r²SCAN gives ScTi2N3 (Immm) a net magnetization of 0.00 Bohr magnetons per atom.
GGA-PBEsol predicts that Zr₆GeN₂Te (Pmmn) has a net magnetization of 0.00 Bohr magnetons per atom.
r2SCAN+rVV10 predicts that ZnCd₆Sb₂Te₄ (C2) has a net magnetization of 0.00 Bohr magnetons per atom.
r2SCAN+rVV10 predicts that 1T-vanadium(IV) sulfide (remark: the magnetic order is undecided) has a net magnetization of 0.33 Bohr magnetons per atom.
r²SCAN predicts that HfMo2O8 (P-31c) has a net magnetization of 0.00 Bohr magnetons per atom.
r²SCAN predicts that Ti₄CsAsO₂Te₂ (P4/mmm) (remark: the magnetic order is undecided) has a net magnetization of 0.00 Bohr magnetons per atom.
r²SCAN predicts that the rubidium niobium oxide Rb₃Nb₈O₁₂ (P4mm) (remark: the magnetic order is undecided) has a net magnetization of 0.01 Bohr magnetons per atom.
r2SCAN+U predicts that murdochite (Cu₆PbO₈) has a net magnetization of 0.00 Bohr magnetons per atom.